Simulation summary

According to LAK on r2SCAN geometries, a Zn atom (bonded to 4 O; 2.57 Å from the defect) at interstitial H (charge -1; as a hydroxyl; nearest metals Zn at 2.6 Å, Zn at 2.6 Å, Zn at 2.6 Å, Ga at 2.6 Å and Zn at 2.8 Å) in amorphous phase of In-Ga-Zn-O with 1:3:6 cation stoichiometry (remark: such values missed their lab check; a learned potential made the glass; it may ionize in a larger cell; metals trap two of the electrons, and in HSE06 such forms are almost never as stable as charge +1; includes a lasting rearrangement of the glass) has a quadrupole coupling C_Q of ⁶⁷Zn of 43.1 MHz.
According to RPBE//rev-vdW-DF2, splitting of chemisorbed MoOBr₂ into adsorbed MoOBr and a bromine adatom on Si-terminated Mo₅Si₃(110) (remark: this method puts whole depositions too far uphill) has a reaction energy (each species adsorbed separately) of -0.16 eV.
At the GGA-PBEsol level, SrZrO₃ perovskite (2 Er_Zr + 1 O vacancy per 8 f.u.) (Pm-symmetry configuration, lowest in energy of those found, stress σ = 0, pseudocubic directions with c ≥ b ≥ a) (remark: not checked against measurements; includes local shifts around the defects) shows a mean polar displacement of Zr along a of 0.000 Å, a mean polar displacement of Zr along b of 0.026 Å and a mean polar displacement of Zr along c of 0.027 Å.
According to LAK ΔSCF on r2SCAN geometries, an In atom (neighbours O at 2.05, 2.05, 2.13, 2.13 and 2.48 Å; nearest metal Zn at 3.21 Å; 3.12 Å from the defect) at interstitial H (charge +1; as a hydroxyl; nearest metals Zn at 2.3 Å, Zn at 2.4 Å, In at 2.7 Å, Zn at 2.9 Å and In at 2.9 Å) in amorphous InZnO_x (In/Zn = 2/1) (remark: not checked against measurements; a learned potential made the glass; without the cell's charged background, about 0.2 eV higher per unit of positive charge) has a core-level In 3d binding-energy shift (relative to its element's mean in the defect-free film) of 0.05 eV.
According to DD-PBE0 on HSE06 geometries, Ta on the Al site (TaAl) in alpha-Al₂O₃ [R3̄c] (charge -1, spin 3/2, about C3 symmetry, nucleus: Al with 6 O at 1.81 to 1.98 Å, 3.55 Å from the atom with the most spin, mean of 3 alike) has a quadrupole coupling eQVzz/h of ²⁷Al of -4.47 MHz and a net spin on the atom (in its Voronoi cell) of 0.005 electrons.
According to r2SCAN+rVV10, a single Co adatom on Ta(110) with Pb in a quarter of its top layer (remark: this method missed its lab check on metal adatoms; functionals disagree on its spin; the added element's arrangement is assumed; one such structure, met by chance) has an adsorption energy from the free atom, once it has entered or rearranged the surface of -5.202 eV.
According to r2SCAN on HSE06 geometries, a P–vacancy defect pair (PSi–VSi) in 3C-SiC (3C polytype, charge 0, spin 3/2, about Cs symmetry, nucleus: Si with 4 C at 1.84 to 1.90 Å, 3.72 Å from the atom with the most spin, mean of 2 alike) (remark: the isotropic part lacks core polarization) has an isotropic ²⁹Si hyperfine coupling a of 9.49 MHz and an axial ²⁹Si hyperfine coupling b (A∥ = a + 2b) of 0.15 MHz.
At the B2GP-PLYP-D3(BJ)//ωB97X-D3(BJ) level, the gas-phase dissociative electron attachment e⁻ + WCl4(OiPr)2 → WCl3(OiPr)2 + Cl⁻ (remark: not checked against measurements) shows a thermochemical threshold energy at 0 K of -0.68 eV.
At the PBEsol on HSE06 geometries level, a B–B defect pair (BMg–BMg) in rock-salt MgO (defect charge -1, electron spin 1/2, point symmetry close to C_2v) shows a net spin on all the B atoms of 0.60 electrons, a net spin on all the Mg atoms of 0.06 electrons and a net spin on all the O atoms of 0.34 electrons.
According to r2SCAN meta-GGA, C on O's site with added H near the interface of amorphous Al2O3 on amorphous InGaZn4O7 (0.3 Å into the amorphous Al2O3 from interface 1) (remark: one site in one model; the passivant doesn't stay bonded at the defect; a nearby site is lower; a lower state of another sort isn't counted; includes a wider rearrangement of the stack; an unsure charge correction; the same calculation in HSE06 missed its lab check) has a transition level above valence band of amorphous InGaZn4O7 (+7/+3) of 1.02 eV.
According to r2SCAN meta-GGA, O bound to the Ti vacancy in Ti₂CN [I4₁/amd] (O coordinated to 5 Ti, host C in off-lattice positions) (remark: rough, from a coarse k-mesh) has a relaxation volume of 0.0 Å³.
At the binary-encounter-Bethe (BEB) theory on G0W0 levels//ωB97X-D3(BJ) level, gaseous ZrO(OH) (name: hydroxooxozirconium) (remark: not checked against measurements) shows a total electron-impact ionization cross section at 8 eV of 0.301 Å², a total electron-impact ionization cross section at 10 eV of 0.774 Å², a total electron-impact ionization cross section at 12 eV of 1.32 Å², a total electron-impact ionization cross section at 15 eV of 2.67 Å², a total electron-impact ionization cross section at 20 eV of 4.55 Å² and a total electron-impact ionization cross section at 30 eV of 6.81 Å².
At the rev-vdW-DF2 level, potassium adatom on a single layer of GaSe in vacuum, with no substrate shows a most stable charge with Fermi level in mid gap of 1 e.
At the LAK on r2SCAN geometries level, an O atom (bonded to 2 Ga and 1 Zn; 2.67 Å from the defect) at an O vacancy (charge +2; the missing O was bonded to 1 Ga and 2 Zn; nearest metals Ga at 2.3 Å, Zn at 2.4 Å, Zn at 2.9 Å, Ga at 2.9 Å and Ga at 3.1 Å) in amorphous GaZnO_x (Ga/Zn = 1/1) (remark: such values missed their lab check; a learned potential made the glass) shows a quadrupole coupling C_Q of ¹⁷O of 6.53 MHz.
According to optB88-vdW//rev-vdW-DF2, H transfer from H₂O* to hfac* to form Hhfac* and OH* on the Ir(100) surface (Hhfac: hexafluoroacetylacetone (enol), hfac: hexafluoroacetylacetonate) (remark: the same calculation in rev-vdW-DF2 missed its lab check; a lower minimum lies just before the saddle) has an activation barrier from the separately adsorbed reactants of 0.14 eV.
According to GGA-PBEsol, W migration along the Σ9 (221)[11̄0] symmetric tilt GB of bcc Mo (remark: the same calculation in r2SCAN missed its lab check) has an activation energy including any defect formation (along [1-10]) of 1.67 eV, an activation energy including any defect formation (along [11-4]) of 2.86 eV, an activation energy in the easiest direction minus the bulk's of -2.80 eV and an activation energy in the easiest direction minus the bulk's, plus the segregation energy of -2.80 eV.
According to r2SCAN meta-GGA, an O atom (bonded to 1 In, 1 Ga and 1 Zn; 3.51 Å from the defect) at interstitial H (charge -1; as a hydroxyl; nearest metals Zn at 2.3 Å, Ga at 2.5 Å, In at 2.7 Å, In at 3.0 Å and Ga at 3.1 Å) in amorphous phase of In-Ga-Zn-O with 2:3:1 cation stoichiometry (remark: not checked against measurements; a learned potential made the glass; it may ionize in a larger cell; metals trap two of the electrons, and in HSE06 such forms are almost never as stable as charge +1; includes a lasting rearrangement of the glass; without the cell's charged background, about 0.2 eV higher per unit of positive charge; with the core hole its sign may differ) has an initial-state O 1s binding-energy shift (relative to its element's mean in the defect-free film) of -0.56 eV and an initial-state O 1s binding-energy shift (relative to the same atom without the defect) of -0.02 eV.
According to r2SCAN+rVV10, polar orthorhombic (Pca21) HfO2 with Ti on 12.5% of the cation sites (clamped to the polar phase's (001) plane at -2% biaxial strain, in its own lowest orientation, one quasi-random Hf28Ti4O64 cell) (remark: not checked against measurements) has a theoretical band gap (counting any defect levels) of 3.32 eV.
At the harmonic transition-state theory on optB88-vdW//rev-vdW-DF2 level, RuOF₄* + Zn* → RuOF₃* + ZnF* on Ru(0001) (15.7 Zn/nm² precoverage) (simulation cell of 1.02 nm² in the surface plane) (remark: the same calculation in rev-vdW-DF2 missed its lab check on clean surfaces' barriers; an adsorbed state may be short-lived; the path may rise further; the barrier may be too low, as DFT didn't follow the whole path; a lower minimum lies just before the saddle; only an estimate, as no saddle converged; may be too fast, as any rise to the separated fragments isn't counted) shows a log10 of the forward rate constant in s⁻¹ (200 °C, per site at unit coverages) of 13.0, a log10 of the forward rate constant in s⁻¹ (300 °C, per site at unit coverages) of 13.1 and a log10 of the forward rate constant in s⁻¹ (400 °C, per site at unit coverages) of 13.1.
According to transition-state theory on HSE06-D3(BJ)//r2SCAN+rVV10, the etch step SOCl2(g) → Cl (on 1 Ga) + SOCl (on 1 P) (SOCl2 breaking its S-Cl bond) on adsorbate-free GaP(110) (lateral cell area of 1.25 nm²) (remark: not checked against measurements) has a log10 of the rate of crossing the barrier in s⁻¹ (from the gas at 1 Torr, per free site, 600 °C) of 4.5, a log10 of the rate constant of crossing the barrier in s⁻¹ (from the adsorbed state, 25 °C) of 9.7, a log10 of the rate constant of crossing the barrier in s⁻¹ (from the adsorbed state, 250 °C) of 10.9 and a log10 of the rate constant of crossing the barrier in s⁻¹ (from the adsorbed state, 600 °C) of 11.6.
At the r2SCAN+rVV10 on rescaled PBEsol geometries level, the step along [001] on the (110) surface of Rh [Fm-3m] (unreconstructed, one layer high, from the vicinal (650) surface with terraces 14.7 Å wide) (remark: this method missed its lab check; not converged with the slab's thickness or the k-mesh; run without spin, though a magnetic state lies lower) shows a step formation energy per period of 296 meV and a step formation energy per length of 77.9 meV/Å.
At the GGA-PBEsol level, O-deficient, Eu-doped monoclinic HfO₂ (P21/c), 18.8% of cation sites holding Eu and 4.69% of O sites empty for charge neutrality (fully relaxed Hf₂₆Eu₆O₆₁ supercell, one special quasi-random structure) (remark: not checked against measurements; the polar phase is strongly distorted; a more distorted form of the stress-free polar phase is lower) shows an energy relative to the polar Pca21 phase of -41.2 meV per formula unit.
At the r2SCAN with half a core hole level, an O atom (neighbours Ga at 1.81 Å (which has 4 O), Ga at 1.85 Å (4 O), Zn at 1.98 Å (4 O)) in amorphous In-Ga-Zn oxide (In:Ga:Zn = 1:2:1) (defect-free, quenched sample 5, rearranged to a lower form, 1 eV broadening, energy scale calibrated to ZnO's measured peak) (remark: not checked against measurements; a learned potential made the glass) shows a peak cross-section of the O K-edge absorption (1st of 4 peaks) of 1.17 Mb, a peak cross-section of the O K-edge absorption (2nd of 4 peaks) of 1.17 Mb, a peak cross-section of the O K-edge absorption (3rd of 4 peaks) of 0.74 Mb and a peak cross-section of the O K-edge absorption (4th of 4 peaks) of 0.55 Mb.
At the BEEF-vdW on rescaled rev-vdW-DF2 geometries level, interstitial H in the subsurface of Si/Ti-terminated TiSi(210) (axes b < c < a, 1.0 H atoms/nm², most stable site 2.15 to 4.3 Å deep) (remark: the same calculation in rev-vdW-DF2 missed its lab check on pure metals) shows an absorption energy (H taken from gaseous ½ H2, negative if exothermic) of 0.29 eV and an energy relative to H on the surface of 0.37 eV.
According to r2SCAN meta-GGA, diffusion of interstitial He in MoN [Pnma] (rate-limiting transition state for 3D diffusion, He with 2 N and 2 Mo neighbors) has a Bader charge of He of -0.08 e and a Bader volume of He of 3.1 Å³.
According to rev-vdW-DF2, Hf(HF)(NH)F2 adsorbed on Hf/N-terminated HfN(100) (remark: some starts fell apart, so it may be short-lived) has a net Bader charge on the adsorbate of -0.86 e, a work function change on adsorption (one adsorbate per 1.03 nm²) of 0.44 eV and a highest harmonic wavenumber of the adsorbate of 3438 cm-1.
At the HSE06 hybrid DFT level, a B–vacancy defect pair (BSi–VSi) in zinc-blende Si₀.₅Ge₀.₅ (chemically ordered alloy, total spin moment of 1 μ_B in the 0 charge state and 2 μ_B in the -1 charge state) (remark: the spin is unsure; such energies were too low in their lab check) shows a vertical emission energy if radiative (electron capture at charge 0) of 0.55 eV, a vertical photoionization energy (electron release from charge -1) of 0.80 eV, a vertical emission energy if radiative (hole capture at charge -1) of 0.29 eV and a vertical photoionization energy (hole release from charge 0) of 0.54 eV.
According to G0W0@ωB97X-D3(BJ)//ωB97X-D3(BJ), gaseous AlCl2(hmds) (name: (bis(trimethylsilyl)amido)dichloroaluminium) (remark: not checked against measurements) has a binding energy of occupied level 8 (counted from the highest, with levels of like energy grouped) of 12.2 eV, a binding energy of occupied level 9 (counted from the highest, with levels of like energy grouped) of 12.9 eV, a binding energy of occupied level 10 (counted from the highest, with levels of like energy grouped) of 13.2 eV, a binding energy of occupied level 11 (counted from the highest, with levels of like energy grouped) of 13.8 eV, a binding energy of occupied level 12 (counted from the highest, with levels of like energy grouped) of 14.1 eV and a binding energy of occupied level 13 (counted from the highest, with levels of like energy grouped) of 14.5 eV.
According to LAK on r2SCAN geometries, a Ga atom (bonded to 4 O at 1.79 to 1.89 Å) in amorphous InGaO_x (In/Ga = 1/2) (quenched structure 7, no defects) (remark: such values missed their lab check; a learned potential made the glass) has a quadrupole coupling C_Q of ⁷¹Ga of -15.2 MHz.
At the RPBE//r2SCAN+rVV10 level, the reaction O(surface) + F2(g) → 2 F(surface) + 1/2 O2(g) on anatase-phase TiO₂(001) slab, bare at the start, after O → 2 F replacement at 3.1 O sites per nm² (lateral cell area of 1.28 nm²) (remark: not checked against measurements; the starting surface has a lower form) shows a mean reaction energy (from zero up to this coverage) of -5.06 eV.
At the r2SCAN + transition-state theory with a kT/h prefactor level, an N DB with three Ga back bonds near the Al₂SiO₅/(0001) GaN interface (1.1 Å into the GaN from interface 2, the N face, (000-1), of GaN against Al2SiO5, total charge +1, reaction: among the atoms of N-H + H on an anion, a step that breaks N-H and O-H and forms N-H and O-H) (remark: one path at one site in one model; a more direct path may be much lower; the reactants have a lower arrangement; not checked against measurements) shows a log10 of the zero-point-corrected forward rate per second (at 125 °C) of -7.6 and a log10 of the zero-point-corrected forward rate per second (at 400 °C) of 1.0.
At the HSE06 hybrid DFT level, interstitial Au in wurtzite GaN [P63mc] (charge 0, spin 1/2, about C1 symmetry, nucleus: Au with 2 N at 1.99 to 2.04 Å and 5 Ga at 2.29 to 2.69 Å, part of the defect, 2.29 Å from the atom with the most spin) (remark: transition-metal guests' couplings missed their lab check) shows a principal ¹⁹⁷Au hyperfine value (smallest in size) of 9.65 MHz, a principal ¹⁹⁷Au hyperfine value (middle in size) of 10.2 MHz, a principal ¹⁹⁷Au hyperfine value (largest in size) of 12.3 MHz and a core-polarization part of the isotropic ¹⁹⁷Au hyperfine coupling of -1.32 MHz.